| Formula | Method | Remark | Result |
|---|---|---|---|
| P6$_{3}$/mmc Cr$_{2}$AlC(0001) on Fm-3m NiSi$_{2}$(111) | r²SCAN+rVV10 | - | work of separation 4.03 J/m²; shortest distance across 2.28 Å; contact potential 0.03 eV |
| R-3m Bi$_{2}$GeTe$_{4}$(0001)/P-1 HfZrO$_{4}$(001) [baddeleyite (001)] | r²SCAN+rVV10 with HSE06 band edges | - | valence offset (film less substrate) 2.84 eV |
| amorphous Ge$_{0.9}$La$_{0.1}$O$_{1.42}$N$_{0.35}$/GaN heterojunction | r²SCAN with hybrid band edges | a learned potential made the glass; this method failed a lab check: barrier for electrons | electron barrier 0.858 eV |
| P6$_{3}$/mmc AuSn(10-10) on P2$_{1}$/c La$_{2}$Si$_{2}$O$_{7}$(001) | r²SCAN+rVV10 | - | shortest distance across 2.09 Å; interface dipole 0.38 eV |
| Pm-3m RuAl(100) on Pmc2$_{1}$ AlGaN$_{2}$(010) [wurtzite (10-10)] | r²SCAN+rVV10 | this method failed a lab check: work of separation | work of separation 3.02 J/m² |
| C2/m Al$_{2}$O$_{3}$(100)/P312 SrGeTeO$_{6}$(11-20) | r²SCAN+rVV10 with HSE06 band edges | - | valence offset (film less substrate) 0.99 eV; conduction offset (film less substrate) 2.39 eV |
| Pt3Mn on amorphous Al2O3 | r²SCAN | a learned potential made the glass; this method failed a lab check: effective work function on HfO₂ | effective work function 5.178 eV |
| R-3 Pd$_{20}$Te$_{7}$(01-12) on Fd-3m Ge(100) | r²SCAN+rVV10 | - | shortest distance across 2.42 Å; interface dipole 0.17 eV |
| amorphous Ta$_{0.9}$Al$_{0.1}$O$_{2.06}$N$_{0.23}$/GaN heterojunction | dielectric-dependent PBE0 | a learned potential made the glass | computed insulator gap 4.963 eV |
| F-43m BN(100)/Fm-3m Ba$_{2}$MgWO$_{6}$(100) | r²SCAN+rVV10 with HSE06 band edges | - | valence offset (film less substrate) 2.05 eV; conduction offset (film less substrate) 3.55 eV |
| Cmcm Ta3N5(110) on R-3c Ga2O3(01-12) | r²SCAN+rVV10 | - | work of separation 1.74 J/m²; shortest distance across 1.90 Å; interface dipole 0.08 eV |
| I-42d MgSiAs$_{2}$(101)/I-42d ZnGeAs$_{2}$(101), lattice match 3 | HSE06 | not checked against measurements | valence offset (film less substrate) -0.56 eV; conduction offset (film less substrate) 0.14 eV |